Computed values

Task: estimate the RPBE result for ScRhSb (scandium rhodium antimonide) (F-43m) (remark: +1.34 eV and +0.96 eV on other faces).
Answer: RPBE adsorption energy difference E<sub>ads</sub>(N) − E<sub>ads</sub>(O) 0.905 eV